We ran HSE06 on substitutional C on the N site in rock-salt yttrium(III) nitride (#225) and found that its (0/1+) CTL above the VBM is 0.25 eV, its (0/1+) CTL below the CBM is 0.84 eV, its (1-/0) CTL above the VBM is 0.69 eV and its (1-/0) CTL below the CBM is 0.41 eV. We ran HSE06 on a missing B atom in Ba4B2ON4 (#64) and found that its (1-/0) CTL above the VBM is 3.01 eV, its (1-/0) CTL below the CBM is 1.00 eV, its (3-/1-) CTL above the VBM is 3.13 eV and its (3-/1-) CTL below the CBM is 0.87 eV. When interstitial S in Zn4SeS3 (P-43m) is calculated with r2SCAN with HSE06 band edges, the (0/1+) CTL above the VBM is 0.50 eV, the (0/1+) CTL below the CBM is 2.53 eV, the (2-/0) CTL above the VBM is 2.78 eV and the (2-/0) CTL below the CBM is 0.25 eV. We ran r2SCAN with HSE06 band edges on a missing Ba atom in Ba2ZnTeO6 (#166) (on the 6c site with fractional coordinates (0, 0, 0.28)) (remark: The perfect crystal gains by a distortion that a defect or a carrier set off in another calculation, so it is probably unstable at 0 K, and these numbers are for the undistorted form) and found that its (2-/1-) CTL above the VBM is 1.01 eV and its (2-/1-) CTL below the CBM is 2.83 eV. When substitutional Nb on the W site in ordered W0.5Mo0.5Se2 (#35) is calculated with r2SCAN+rVV10 with HSE06 band edges, the (1-/0) CTL above the VBM is 0.10 eV and the (1-/0) CTL below the CBM is 1.40 eV. When a missing Cl atom in UO2Cl2 (uranyl dichloride) (#62) is calculated with r2SCAN with HSE06 band edges (remark: further charges may be stable), the (0/1+) CTL above the VBM is 2.46 eV and the (0/1+) CTL below the CBM is 0.97 eV. We ran HSE06 on Mg on Al's site in Li5AlO4 (Pbca) (remark: further charges may be stable) and found that its (0/1+) CTL above the VBM is 0.82 eV, its (0/1+) CTL below the CBM is 5.81 eV, its (1-/0) CTL above the VBM is 1.26 eV and its (1-/0) CTL below the CBM is 5.37 eV. We ran r2SCAN with HSE06 band edges on Si on Al's site in Cs2LiAl3F12 (R-3m) and found that its (1-/1+) CTL above the VBM is 7.58 eV and its (1-/1+) CTL below the CBM is 2.03 eV.